Computed values

chlorinated rutile TiO2(110), with 2.6 terminal Cl and 2.6 bridging Cl per nm², O atom (bonded to Ru; one of 2 alike) of intact adsorbed RuO4, coverage 0.87 per nm² by r2SCAN on r2SCAN+rVV10 geometries -> ground-state Bader charge of O -0.49 e
otherwise H-covered InN(0001), reaction NH3(g) + C2H5* → NH2* + C2H6(g) (exchange with a surface group; the molecule's H atom bonds to the surface group's C atom, and the rest of the molecule stays on the surface) at a surface In atom, H on three top atoms in four, a neighbouring In bears H, 1.30 nm² cell by r2SCAN+rVV10 (remark: not checked against measurements) -> pre-reaction adsorption energy, negative when bound -1.58 eV, reaction energy ΔE, separated reactants → separated products -0.78 eV, reaction energy from separated reactants to adsorbed products, before desorption -0.65 eV
ordered In0.25Al0.75As (P-43m, #215), cadmium-on-indium substitution, an ordered alloy by r2SCAN with HSE06 band edges (remark: a further charge may be stable; this method missed its lab check) -> most positive stable charge state 0.00 e, lowest stable charge state -1 e
titanium carbosilicide (P6_3/mmc, #194), silver-on-silicon substitution by DFT (r2SCAN) (remark: not checked against measurements) -> heat of solution of silver (references: bulk Ag and bulk Si) 1.58 eV
SiH2Cl2 adsorbed on the Si-terminated Mo3Si(110) surface pre-covered by 17.7 Mo nm⁻², 1.35 nm² cell by rev-vdW-DF2 (remark: an adsorbed state may be short-lived; it may split as it lands) -> net Bader charge of the adsorbate -0.18 e, ΔΦ (after minus before adsorption) -0.64 eV, maximum harmonic vibrational wavenumber of the adsorbate 2173 cm^-1
bixbyite In2O3 (Ia-3), Zr on In's site next to interstitial O, charge -1, C1 symmetry, local vibrational mode: the highest of 5 by PBEsol at r2SCAN's lattice (remark: its lab check passed, but had no case like this) -> harmonic frequency calculated in the 80-atom host supercell with one k-point 732 cm^-1
2H-MoTe2 (P63/mmc) substitutionally doped with phosphorus to 2.6×10²⁰ cm⁻³ (1% of the tellurium sites), bulk layered crystal, periodic array of neutral dopants, at the undoped r2SCAN+rVV10 lattice, no spin-orbit coupling by LAK on r2SCAN+rVV10 geometries (remark: not checked against measurements; the valence band edge is ill-defined) -> theoretical mean energy of the minority-spin in-gap impurity band above the valence band maximum 0.28 eV, theoretical E_bottom(in-gap impurity band, minority spin) − E_VBM 0.27 eV, theoretical minority-spin in-gap impurity band maximum above the valence band edge 0.29 eV, fractional occupancy of the in-gap impurity band in the minority-spin channel 0.0 %, percentage phosphorus character of the dopant-induced in-gap band in the minority spin channel 15 %, combined contribution of the sites adjacent to the P dopant to the spin-minority defect band in the gap 20 %
elementary step AlH(CH3)2* → AlH(CH3)* + CH3* over the Al/Co termination of CoAl(110) after deposition of 14.3 Al atoms per nm², 0.91 nm² cell by optB88-vdW//rev-vdW-DF2 (remark: the same calculation in rev-vdW-DF2 missed its lab check on clean surfaces' barriers) -> reverse barrier referenced to the products adsorbed separately 0.37 eV, transition-state energy relative to the gas-phase reactant -1.62 eV
Si0.5Ge0.5(100)-2×1 passivated with one chlorine atom per dimer atom, one impact of a neutral 5 eV H atom, incident along the normal, on a line that passes 0.53 Å from Cl 2.0 Å above the top and 1.22 Å from Ge at the top, slab at 0 K, depths below the host's highest atom, negative above it by r2SCAN molecular dynamics (remark: one trajectory, not a mean) -> projectile KE after 0.3 fs 5.02 eV, projectile KE after 2.3 fs 5.00 eV, projectile KE after 4.4 fs 4.92 eV, projectile KE after 6.4 fs 4.09 eV, projectile KE after 7.5 fs 1.63 eV, projectile KE after 9.3 fs 4.48 eV
Si dangling bond (backed by three O) with added CH3 near the interface of SiO2 on Si0.75Ge0.25(110) strained to Si, 4.3 Å into the amorphous SiO2 from interface 2 by DFT (r2SCAN) (remark: one site in one model; shallow levels aren't counted; a lower structure may be missing) -> q (E_VBM ≤ EF ≤ E_CBM, Si0.75Ge0.25) 0.00 e
Si-Si bond oxidation in an aqueous medium with HO2⁻ as the oxidant (silicon represented by a SiH2(OH)-SiF3 cluster), 3 further explicit waters, etchant at 1 mol/L, multistep oxidation by LC-ωPBE-D3(BJ)/SMD//B3LYP-D4 (remark: this method missed its lab check; the change with temperature is unreliable; counts from a minimum that may not be reached) -> log10 of the reaction rate per bond in 1/s from the Eyring equation at 80 °C with 1 M etchant 3.4
Ni at the [001] Σ13 (320) symmetric tilt grain boundary in fcc Cu, substituting for Cu 2.5 Å from the boundary plane, one solute atom per 0.69 nm² by DFT (r2SCAN) (remark: this method missed its lab check) -> solute binding energy relative to a substitutional site in bulk Cu, negative if bound 0.03 eV
Si-H bond scission in Si(OSiH3)2(SiH3)-H by water, helped by NH3, in aqueous solution (cluster model of native silicon oxide), 3 further explicit waters, etchant at 1 mol/L, associative path by LC-ωPBE-D3(BJ)/SMD//B3LYP-D4 (remark: this method missed its lab check) -> ΔG(separated reactants → reactant complex) at 25 °C 35.9 kJ mol⁻¹, ΔG at 25 °C from the separated reactants to the first transition state (Si–O bond formation with hydrogen transfer) 44.2 kJ mol⁻¹, Gibbs free energy change for forming the intermediate adduct from the separated reactants at 25 °C 29.1 kJ mol⁻¹, G_rel of the second TS (Si–H bond rupture with H transfer, 25 °C, zero at the isolated reactants) 63.1 kJ mol⁻¹, ΔG(separated reactants → product complex) at 25 °C -78.2 kJ mol⁻¹
hydroxylated (0001) surface of wurtzite ZnO with 5.6 bridging OH groups per nm², C atom (in C9H17N2Zr; bonded to 3 H and N; one of 4 alike) of the adsorbed product of the step O-H* + ZrCp(NMe2)3 → O-Zr(C5H5)(NMe2)2* + HNMe2, coverage 0.92 per nm² by r2SCAN+rVV10 (remark: the slab has an unscreened polarization field; the product may have lower forms) -> minimum C–H bond length 1.09 Å, maximum C–H bond length 1.11 Å, bond length d(C-N) 1.47 Å, perpendicular height above the outermost heavy atom of the adsorbate-free substrate 1.4 Å
Si-Si bond oxidation in an aqueous medium with HO2⁻ as the oxidant (silicon represented by a SiF3-SiH(SiH3)2 cluster), 3 further explicit waters, etchant at 1 mol/L, multistep oxidation by r2SCAN-D4/SMD//B3LYP-D4 (remark: this method missed its lab check; another path, with a much lower barrier, may be taken instead) -> Gibbs energy of activation at 25 °C taken as the largest increase from the reactants or any preceding minimum 18.8 kJ mol⁻¹, log10 of the reaction rate per bond in 1/s from the Eyring equation at 25 °C with 1 M etchant 9.5
Ga-O bond breaking by acid hydrolysis (H3O⁺, aqueous) in the GaCl2(H2O)-OGa(OH)2(H2O) cluster model of Ga2O3, 3 further explicit waters, etchant at 1 mol/L, hydrolysis by r2SCAN-D4/SMD//B3LYP-D4 (remark: this method missed its lab check; the metal has fewer neighbors than in many solids, so may react far more easily than its film; the metal may hold too few waters; ωB97M-V's barriers on metals are below measured ones; forms with a further bridge, which can be much lower, were left out) -> Gibbs energy of activation at 25 °C taken as the largest increase from the reactants or any preceding minimum 22.5 kJ mol⁻¹, log10 of the reaction rate per bond in 1/s from the Eyring equation at 25 °C with 1 M etchant 8.8
amorphous In-Ga-Zn oxide (In:Ga:Zn = 3:2:1), O atom (bonded to 2 In and 1 Ga; 3.98 Å from the defect) at an O vacancy holding one H (charge +1; as H on metal; the missing O was bonded to 1 In, 2 Ga and 1 Zn; nearest metals Ga at 1.9 Å, In at 2.4 Å, Zn at 2.5 Å, Ga at 2.6 Å and Ga at 3.5 Å) by HSE06 on r2SCAN geometries (remark: such values missed their lab check; a learned potential made the glass) -> ¹⁷O quadrupole coupling constant (C_Q) 6.15 MHz
N(CH3)2(ads) on C-precovered Mo(321) with an C areal density of 7.2 × 10^14 cm⁻², 1.67 nm² cell by RPBE//rev-vdW-DF2 (remark: the same calculation in rev-vdW-DF2 missed its lab check on clean surfaces; the surface itself rearranges) -> formation energy w.r.t. CH4(g) + NH3(g) + H2(g) 0.66 eV
gas-phase oxidative addition MoHCp(CO)2 + CH4 → MoH2(CH3)Cp(CO)2 by r2SCAN-D4//ωB97X-D3(BJ) (remark: the same calculation in ωB97M-V missed its lab check on activation energies) -> ΔH‡ (298 K, singlet path, vs. separated reactants) -0.9 kJ mol⁻¹
amorphous In-Zn-O with In:Zn = 5:1, O atom (bonded to 4 In; 3.94 Å from the defect) at interstitial H (charge -1; as a hydroxyl; nearest metals Zn at 2.4 Å, In at 2.6 Å, In at 2.6 Å, In at 2.7 Å and In at 2.9 Å) by HSE06 on r2SCAN geometries (remark: such values missed their lab check; a learned potential made the glass; metals trap two of the electrons, and in HSE06 such forms are almost never as stable as charge +1; includes a lasting rearrangement of the glass) -> ¹⁷O quadrupole coupling constant (C_Q) 2.15 MHz
the reaction AlCl2I* → AlClI* + Cl* on Al-terminated Ni2Al3(10-11) by harmonic transition-state theory on RPBE//rev-vdW-DF2 -> lg(k_fwd/s⁻¹) at 200 °C 9.3, lg(k_fwd/s⁻¹) at 300 °C 10.0, lg(k_fwd/s⁻¹) at 400 °C 10.5, log10 kb (s⁻¹ per site, unit coverages) at 300 °C 8.8, log₁₀ of the surface reaction probability per collision from the gas phase at 300 °C 0.0
amorphous Al2O3 on amorphous In3GaZn2O8, O atom (bonded to 1 Al at 1.76 Å and 2 In at 2.06 to 2.09 Å; 2.9 Å from the defect's centre; 2.2 Å into the amorphous In3GaZn2O8 from the interface) at an O vacancy with added S (charge 0; 0.4 Å into the amorphous Al2O3 from the interface) in a stack by PBEsol ΔSCF on HSE06 geometries (remark: atoms' shifts narrowly missed their lab check; one small model of the interface; includes a wider rearrangement of the stack) -> change in the same atom's O 1s binding energy on introducing the defect 0.45 eV, O 1s ΔBE, initial-state part (with defect minus without, same atom) 0.61 eV, final-state relaxation contribution to the O 1s BE shift vs. the same atom with no defect -0.16 eV
Sb_2 on Si(100)-(2×1) fully terminated by H at one H per dimer atom, lowest form found, unreacted with the surface by DFT (PBEsol) (remark: the same calculation in r2SCAN+rVV10 missed its lab check; rests on an intact structure that is metastable against reacting with the surface) -> energy per atom to break the cluster up completely into isolated adatoms on the surface 1.00 eV, binding energy of one atom to the rest of the adsorbed cluster, relative to an isolated adatom (positive if bound) 2.01 eV, cluster binding energy per atom with respect to atoms in vacuum (> 0 if bound) 1.86 eV
monoclinic hafnium(IV) oxide (P2_1/c, #14), mercury-on-hafnium substitution, charge -1, spin 1/2, about C1 symmetry by hybrid DFT (HSE06) -> spin population summed over all Hf atoms -0.01 electrons, spin population summed over all Hg atoms 0.19 electrons, spin population summed over all O atoms 0.82 electrons